We ran r2SCAN+rVV10 and r2SCAN on C₄H₂N₅O₆Rb (space group Pc, No. 7) (remark: signs depend on the cell's orientation) and found that its piezoelectric stress coefficient (e11) is 0.02 C/m², its piezoelectric stress coefficient (e12) is -0.03 C/m², its piezoelectric stress coefficient (e13) is -0.17 C/m², its piezoelectric stress coefficient (e15) is -0.03 C/m², its piezoelectric stress coefficient (e24) is 0.15 C/m² and its piezoelectric stress coefficient (e26) is -0.04 C/m². We ran r²SCAN on CrSi2 (space group Fddd) (at 600 K) and found that its lattice thermal conductivity is 13 W/(m K), its isotopically pure lattice thermal conductivity is 13 W/(m K), its lattice thermal conductivity in 100 nm grains is 11 W/(m K), its lattice thermal diffusivity is 3.9 mm²/s, its isochoric heat capacity is 3.39 MJ/(m³ K) and its heat capacity weighted anharmonic linewidth percent of frequency is 1.1. We ran r²SCAN on ordered Mg₀.₂Cd₀.₈O (space group I4/mmm, No. 139) (remark: has imaginary modes) and found that its highest phonon frequency is 613 cm-1 and its highest longitudinal phonon frequency at gamma is 613 cm-1. We ran r2SCAN+rVV10 on TaS3 (space group C2/m) (at 300 K) (remark: metallic, and in good metals electrons carry most of the heat; the lattice part leaves out scattering by electrons, so may be too high) and found that its lattice thermal conductivity (a) is 1.3 W/(m K), its lattice thermal conductivity (b) is 19 W/(m K) and its lattice thermal conductivity (c) is 3.3 W/(m K). When In2 Te4 Zn1 (space group I4̄, No. 82) (temp. 300 K) is calculated with r2SCAN+rVV10, the median free path (heat carriers) is 67 nm, the median speed (heat carriers) is 1.5 km/s and the median lifetime (heat carriers) is 42 ps. We ran r²SCAN on Rb2 S3 (space group Cmc2₁, No. 36) and found that its powder d is 26.5 pm/V, its largest d with pump and harmonic polarised alike is 42.3 pm/V and its Miller ratio is 1.413 pm/V. When C1 Nb2 (space group P3̄m1, No. 164) is calculated with r²SCAN, the resistivity rise at 300 K is 0.41 % per K, the resistivity at 77 K is 2.5 μΩ cm, the resistivity of 8nm wire along best of three axes at 300 K is 52 μΩ cm, the current weighted mean free path at 300 K is 13 nm, the Drude lifetime at 300 K is 22 fs and the electronic thermal conductivity by Wiedemann Franz at 300 K is 32 W/(m K). When Ga2 O9 Y4 (space group P2₁/c, No. 14) (temp. 300 K) is calculated with r²SCAN, the frequency below which heat is carried (50%) is 42 cm-1 and the frequency below which heat is carried (90%) is 123 cm-1. We ran r²SCAN on In1 Ni1 Th1 (space group P6̄2m, No. 189) and found that its superconducting gap is 0.036 meV, its London penetration depth is 80 nm, its coherence length is 1500 nm, its Sommerfeld coefficient with phonon enhancement is 5.6 mJ/(K² mol of formula units), its states of both spins at Fermi level is 0.56 per eV per atom and its plasma energy is 2.9 eV. We ran r2SCAN+rVV10 on Cd1 Ga4 S1 Sb4 (space group R3m, No. 160) and found that its highest phonon frequency is 350 cm-1, its highest longitudinal phonon frequency at gamma is 350 cm-1, its mean phonon frequency is 152 cm-1, its Debye temperature of the mean phonon frequency is 292 K, its widest phonon gap is 68 cm-1 and its zero point energy is 28.3 meV/atom. When hexagonal Nd(OH)₃ is calculated with r²SCAN, the highest phonon frequency is 3805 cm-1, the highest longitudinal phonon frequency at gamma is 3805 cm-1, the mean phonon frequency is 859 cm-1, the Debye temperature of the mean phonon frequency is 1648 K, the widest phonon gap is 3016 cm-1 and the zero point energy is 159.8 meV/atom. When Se1 Te2 (space group P6₃mc, No. 186) is calculated with r2SCAN+rVV10 and r2SCAN, the largest longitudinal e is 0.92 C/m², the largest longitudinal d is 54.5 pC/N, the largest shear d is 148 pC/N, the size of hydrostatic d is 13.6 pC/N, the largest longitudinal g is 101 mV m/N and the largest thickness coupling k2 is 4.2 %. When Ba3Fe2WO9 (space group P-3m1) (at 600 K) is calculated with r2SCAN+U, the lattice thermal conductivity within one 100 nm grain (a) is 2.2 W/(m K), the lattice thermal conductivity within one 100 nm grain (b) is 2.2 W/(m K) and the lattice thermal conductivity within one 100 nm grain (c) is 2.4 W/(m K). When F15 Hf3 In1 (space group R3̄c, No. 167) is calculated with r²SCAN, the mean phonon frequency (In) is 192 cm-1, the mean phonon frequency (Hf) is 179 cm-1 and the mean phonon frequency (F) is 322 cm-1. When Al1 Ba1 Bi1 O4 (space group P2₁/m, No. 11) is calculated with r²SCAN, the electron Frohlich coupling is 3.87, the electron polaron binding is 174 meV and the mean longitudinal polar phonon is 42 meV. We ran r2SCAN+rVV10 on Sn2S3 (space group P21/m) (at 300 K) and found that its frequency below which heat is carried (50%) is 33 cm-1 and its frequency below which heat is carried (90%) is 108 cm-1. We ran r²SCAN on β-brass (CuZn) and found that its superconducting temperature at other mu star (0.10) is 0.00 K and its superconducting temperature at other mu star (0.16) is 0.00 K. We ran PBEsol with spin–orbit coupling on In2 Ni3 Sn1 (space group P6/mmm, No. 191) and found that its resistivity at 300 K (a) is 20 μΩ cm and its resistivity at 300 K (c) is 4.9 μΩ cm. When BaHo2O4 (space group Pnma) is calculated with r²SCAN, the rms displacement along one axis at 298 K (Ba) is 0.078 Å, the rms displacement along one axis at 298 K (Ho) is 0.064 Å and the rms displacement along one axis at 298 K (O) is 0.080 Å. We ran r2SCAN+rVV10 on Ag1 Ge1 La3 Te7 (space group P6₃, No. 173) (temp. 300 K) and found that its median free path (heat carriers) is 38 nm, its median speed (heat carriers) is 1.7 km/s and its median lifetime (heat carriers) is 22 ps. We ran r²SCAN on Fe2 Sc2 Zr3 (space group C2/m, No. 12) (temp. 600 K) (remark: metallic, and in good metals electrons carry most of the heat; the lattice part leaves out scattering by electrons, so may be too high) and found that its lattice thermal conductivity is 2.9 W/(m K), its isotopically pure lattice thermal conductivity is 2.9 W/(m K), its lattice thermal conductivity in 100 nm grains is 2.4 W/(m K), its lattice thermal diffusivity is 1.4 mm²/s, its isochoric heat capacity is 2.06 MJ/(m³ K) and its heat capacity weighted anharmonic linewidth percent of frequency is 1.8. When Li1 S2 Sc1 (space group R3̄m, No. 166) is calculated with r²SCAN, the formation energy is -2.02 eV/atom. When B2 Ca1 O6 Sr2 (space group C2/m, No. 12) (temp. 600 K) is calculated with r²SCAN, the cubic forces at classical thermal displacements percent of harmonic is 19, the four phonon percent of heat carrying phonons scattering is 21 and the tunnelling percent of conductivity is 30. We ran r²SCAN on Au1 Li3 S2 (space group Ibam, No. 72) and found that its isochoric specific heat at 298 K is 0.468 J/(g K). We ran HSE06 on CH₂HgN₅ (space group P2₁/c, No. 14) and found that its electronic permittivity is 3.33, its refractive index is 1.83, its birefringence is 0.387, its reflectance below the gap is 0.085 and its electronic polarisability is 11.1 Å³ per formula unit. We ran HSE06 on holes in HoScO3 (space group Pnma) and found that its Seebeck coefficient at 300 K (doping 1e+18 per cm³) is 576 μV/K, its Seebeck coefficient at 300 K (doping 1e+19 per cm³) is 380 μV/K, its Seebeck coefficient at 300 K (doping 1e+20 per cm³) is 196 μV/K and its Seebeck coefficient at 300 K (doping 1e+21 per cm³) is 79 μV/K. When Mg1 O6 Si2 V1 (space group C2/c, No. 15) is calculated with r2SCAN+U and HSE06, the static dielectric constant is 6.2. When γ-CuMoO₄ is calculated with r2SCAN and HSE06, the strongest infrared line is 565 cm-1, the strongest infrared line's intensity is 1921 km/mol, the total infrared intensity is 5660 km/mol and the highest polar longitudinal frequency is 1009 cm-1. When B2SO6 (space group Ibam) is calculated with r²SCAN, the rms displacement at 298 K (O, a) is 0.073 Å, the rms displacement at 298 K (O, b) is 0.096 Å and the rms displacement at 298 K (O, c) is 0.089 Å. When K2 Pt1 Se2 (space group Immm, No. 71) is calculated with r2SCAN+rVV10 and r2SCAN, the electron Frohlich coupling is 1.61, the electron polaron binding is 32 meV, the electron polaron mass is 0.75 m_e, the hole Frohlich coupling is 2.76, the hole polaron binding is 55 meV and the hole polaron mass is 3.2 m_e. When hole transport in B3 Ca4 Na1 O9 (space group Ama2, No. 40) is calculated with r2SCAN with spin–orbit coupling (remark: The holes are so heavy that they may hop rather than move in bands, which the calculation assumes), the Seebeck coefficient at 300 K (doping 1e+18 per cm³) is 735 μV/K, the Seebeck coefficient at 300 K (doping 1e+19 per cm³) is 537 μV/K, the Seebeck coefficient at 300 K (doping 1e+20 per cm³) is 339 μV/K and the Seebeck coefficient at 300 K (doping 1e+21 per cm³) is 139 μV/K. We ran r2SCAN+rVV10 on Ba1 Mg1 P1 Sb1 Sr1 (space group Cmc2₁, No. 36) and found that its vibrational free energy (50 K) is 26 meV/atom, its vibrational free energy (100 K) is 21 meV/atom, its vibrational free energy (200 K) is -2 meV/atom, its vibrational free energy (298 K) is -36 meV/atom, its vibrational free energy (600 K) is -184 meV/atom and its vibrational free energy (1000 K) is -439 meV/atom.